Calculated properties

NiPt3La3 (100) in No. 44, 10.1 Å slab by HSE12s → work function 3.34 eV
Zn3Au3Ti in No. 148 by HSE → net moment 0.16 μB/atom
NiBa4 in No. 43, neutral H_i defect, supercell size: 30 atoms by r²SCAN → density of states within about 0.4 eV of the Fermi level 0.896 states/eV per atom
AlCrZnS4 in No. 74, Pb_Al defect, substituted fraction x = 1/4 by r²SCAN (remark: doubtful: the moment doesn't fit the electron count, so bands are partly filled on this k-mesh) → net spin moment of the cell 11.11 μB, largest spin moment on one atom 2.825 μB
CsCl2 in I4/mmm by r2SCAN+SOC → volume 39.4 Å³/atom
Y8Ge3PS4 in No. 166, neutral Ge_i defect, supercell size: 32 atoms, reference: pure elements by DFT-LDA (remark: doubtful: it includes the strain energy of another functional's geometry) → defect formation energy 1.41 eV
CuRu6Ta5 (001) in No. 71, 13.1 Å slab by rev-vdW-DF2 → calculated band gap 0.00 eV
InAu2Lu2 (100) in No. 127, 7.7 Å slab by HISS → calculated band gap 0.00 eV
Ti2Ni2Ga in P4/mbm, neutral Ti-on-Ga antisite, 30-atom cell by HSE → density of states within about 0.4 eV of the Fermi level 0.521 states/eV per atom
Nb3Hf2C2N3 (100) in No. 12, 9.2 Å slab by optB88-vdW → work function 4.72 eV
InCuAgY in No. 216, neutral Cu_Y defect, supercell size: 32 atoms, reference: pure elements by r²SCAN → defect formation energy 2.29 eV
La2PAs (11-20) in No. 166, 8.5 Å slab by HSEsol (remark: doubtful: this k-mesh is coarse for a metal) → ionization energy 3.75 eV
barium chromate(VI) in No. 62, (100) face, 9.0 Å slab by r2SCAN+rVV10+SOC → electron affinity 3.05 eV
Ag7Au2 in No. 162, Ni_Au defect, 16.7% Ni doping by HSE (remark: doubtful) → density of states within about 0.4 eV of the Fermi level 0.235 states/eV per atom
Ni3MnBa4As4N2 in No. 1 by r²SCAN (remark: doubtful) → density of states within about 0.4 eV of the Fermi level 0.489 states/eV per atom, spin polarisation near the Fermi level 12.85 %, largest spin moment on one atom 2.698 μB
Zr3Hf2S7Se3, hafnium-site vanadium (next to 2 S and 4 Se) in a sheet, substituted fraction x = 1/4 by HSE → ionization energy 6.56 eV
ZnAgHf (11-20) in No. 187, 4.5 Å slab by HSE → work function 4.32 eV
MoSi2-type AlCr2 by r²SCAN → lattice constant a 2.929 Å, lattice constant c 8.637 Å; vs experiment: a = 3.005, c = 8.648 Å (C11b)
Ni2RhNb (001) in No. 59, 13.8 Å slab by DFT-LDA → density of states within about 0.2 eV of the Fermi level 0.695 states/eV per atom
Zr3Ti3CoSe2 in P-62m by PBEsol+DMFT → calculated band gap 0.00 eV
Au2Pt7Sr3 in No. 12, Ag_Au defect, substituted fraction x = 1/6 by HISS → density of states within about 0.4 eV of the Fermi level 0.381 states/eV per atom
Ta3Sr2NaO9 in No. 164, neutral Na_Ta defect (site 2 of 2), supercell size: 30 atoms by GGA-PBEsol → mean outward shift of the defect site's first shell of neighbours 0.135 Å, largest shift of a host atom 0.253 Å
AlGa2As3 in No. 4 by GW (G0W0 from PBEsol) → calculated widest gap near the Fermi level 1.536 eV, calculated gap between filled and empty levels 1.536 eV
Sb4STe5, neutral S_Sb defect (site 3 of 4) in a sheet, supercell size: 20 atoms, reference: pure elements by r²SCAN → defect formation energy 1.17 eV